crystal & symmetry & measured & functional & result \\
\hline
zinc-blende CdTe & F-43m & shear modulus 14.2 GPa, Young's modulus 36.52 GPa (cubic), C11 53.3 GPa (single crystal, 293 K, ultrasonic), C12 36.5 GPa (cubic, single crystal, 300 K, ultrasonic or resonance frequency), C44 20.95 GPa (zincblende), Poisson's ratio 0.41 (zincblende) & PBE & modulus of rigidity (Hill average) 13.33 GPa; VRH-averaged elastic modulus E 35.53 GPa; C11 46.25 GPa; C12 29.98 GPa; C44 18.56 GPa; Poisson's ratio ν$_H$ in the Hill approximation 0.333 \\
Ag$_2$BrCl$_2$Cs & P2$_1$/m & - & HSE06 & calculated band gap 3.3 eV \\